TASK predicts that Ga4Te3Se (P3m1) (+0.75% shear strain between [0001] and [11-20]) has a calculated smallest direct gap of 1.354 eV.
hybrid DFT (HSE06) predicts that AgLi$_2$NaI$_4$ (I$\bar{4}$2m) has a calculated smallest direct gap of 4.242 eV.